DFT results

crystal & space group & system & observed & theory & calculated lowest direct band-gap energy E$_{dir}$ [eV] \\
\hline
Sb6STe8 & - & sheet, +1.6% biaxial strain in its plane & - & AM05 & 0.738 \\
Ga$_4$NP$_3$ & P$\bar{4}$m2, no. 115 & - & - & GW (G0W0@PBE) & 1.039 \\
TaNb5N6 & Cm & - & - & r²SCAN & 0.851 \\
ZnSiN$_2$ (zinc silicon nitride) & R3m, no. 160 & - & - & GW (G0W0@PBEsol) & 1.794 \\
In$_2$AlPAs$_2$ & Cm, no. 8 & external pressure of 4.5 GPa & - & HSE06@PBE & 1.958 \\
InAl2N3 & Cc & -1.5% biaxial strain in the (001) plane & - & GGA-PBE & 2.262 \\
Pb2P2O7 & P21/c & +4.5% biaxial strain in the (001) plane, other dimensions held & - & GGA-PBE & 3.889 \\
ferroelectric lithium metatantalate & R3c, no. 161 & - & smallest direct gap 4.9 eV (298 K) & r²SCAN & 4.309 \\
AlN & - & sheet, +1.6% uniaxial strain along a shortest lattice vector & - & DFT-LDA & 3.546 \\
LaYAl$_2$S$_6$ & R32, no. 155 & under biaxial strain of +2.4% in the (0001) plane & - & GGA-PBE & 1.384 \\
ordered Ba$_{0.5}$Sr$_{0.5}$ZrO$_3$ & R3m, no. 160 & - & - & HSE06@PBE & 5.197 \\
Al$_3$PAs$_2$ & P3m1, no. 156 & sheared by +3% between the [11$\bar{2}$0] and [0001] axes & - & HSE06+D3(BJ) & 2.801 \\